Calculated properties

With GGA-PBEsol, we obtain for CaMg5Se6 (C2/m) (+1% biaxial strain in the (100) plane, other dimensions held) a calculated minimum vertical band gap of 2.235 eV.